Computed values

formula & symmetry & system & functional & result \\
\hline
In2NP & P-3m1 & - & rev-vdW-DF2 & formation energy from the elements 0.36 eV atom⁻¹ \\
HgCsBr3 & Pm-3m & 0.5 GPa & LDA & DOS within ~0.2 eV of EF 0.162 states/eV per atom \\